Calculated properties

At the PBEsol ΔSCF on r2SCAN+rVV10 geometries level, a surface Hf atom (bonded to 6 O, and to N of the adsorbate; 3.2 Å below the adsorbate-free surface's top heavy atom) beside intact adsorbed HNEt2 on amorphous HfO2 with 6.7 OH groups/nm² (coverage 0.84 per nm²) (remark: its lab check passed, but had no case like this; one small patch, and a learned potential made the glass; less sure for a transition metal in a compound) shows a core-level Hf 4f7/2 binding-energy shift (relative to the substrate's own line) of 0.18 eV.